DFT results

When the aqueous [Ge(H2PO4)2(OH)3]⁻ ion (trigonal bipyramidal, singlet, ligand bound by 2 phosphoryl O, protonated at phosphoryl O ×4; ligand, in any protonation state: phosphate) is calculated with ωB97M-V/SMD//B3LYP-D4 with no outer waters, the intrinsic atomic orbital partial charge on germanium is 1.73 e, the ⟨q_IAO(H2PO4)⟩ per ligand is -0.69 e, the mean q_IAO per OH ligand is -0.45 e and the max q_IAO(H) is 0.442 e.

We ran ωB97M-V/SMD//B3LYP-D4 with no outer waters on the aqueous [GeCl(OH)2]⁻ ion (trigonal pyramidal, S = 0) and found that its intrinsic atomic orbital partial charge on germanium is 0.71 e, its Knizia IAO charge on the ligated Cl atom is -0.61 e, its mean q_IAO per OH ligand is -0.55 e and its max q_IAO(H) is 0.384 e.